With PBEsol at r²SCAN's lattice, we obtain for N on O's site in InGaZnO4 (space group P2/m) (Ga and Zn ordered in rows, charge 0, Cs symmetry) a mean distance from N to 2 Ga neighbours (for the defect's N) of 1.914 Å.